DFT results

At the HSE level, missing O atom near the interface of amorphous HfO2 with amorphous InGaZn4O7 (site with 1 Ga and 3 Zn neighbors in amorphous InGaZn4O7, 2.7 Å away from interface 1) (remark: one site in one model; one charge is only metastable; the glass itself may hold the carrier; includes a wider rearrangement of the stack; not converged with the cell's size; a lower structure may be missing; this method missed its lab check) shows a transition level above valence band of amorphous InGaZn4O7 (+2/0) of 2.89 eV, a transition level below conduction band of amorphous InGaZn4O7 (+2/0) of -0.42 eV, a transition level above valence band of amorphous HfO2 (+2/0) of 2.59 eV and a transition level below conduction band of amorphous HfO2 (+2/0) of 2.97 eV.